Simulation summary

Crystal	Space group	Functional	Remark	Result
Mn2Ga2S5	P-3m1	optB88-vdW	not the ground state	net magnetic moment 1.05 μB per atom
GaTaHfC	P-3m1, No. 164	DFT (r2SCAN)	without LO-TO splitting	highest zone-center phonon frequency 640 cm⁻¹
MgBa3N2O	P4/mmm, No. 123	DFT (r2SCAN)	-	calculated smallest direct gap 0.453 eV
CaCu2GeS2Te2	Fmm2, No. 42	GW (G₀W₀@HSE06)	-	calculated band gap 1.96 eV
Y4Te3SeS3	C2	MACE-MPA-0 (machine-learned potential)	-	highest zone-centre vibration of the computed cell 298.4 cm⁻¹
Fe3Al	Fm-3m	PBEsol+DMFT	-	largest lasting moment of a d shell in the paramagnet 2.297 μB; largest instantaneous moment of a d shell 2.598 μB
CeK2CsCl6	R3, No. 146	DFT (r2SCAN)	-	net magnetic moment 0.10 μB per atom
Ga4AgRu2	I4/mmm, No. 139	hybrid DFT (HSE06)	-	density of states within about 0.2 eV of the Fermi level 0.289 states/eV per atom; shear modulus (Hill average) 52.55 GPa; Young's modulus (Hill average) 141.4 GPa; elastic constant C11 181.1 GPa; elastic constant C12 157.4 GPa; elastic constant C13 108.5 GPa